DFT results

Formula, Theory, Volume from auxiliary-field quantum Monte Carlo [Å³ per atom], AFQMC volume correction [%], Bulk modulus from auxiliary-field quantum Monte Carlo [GPa]
pseudobrookite-type TiSc₂O₅, AFQMC on the volume (with the RPA's size correction), 12.43, -0.5, 162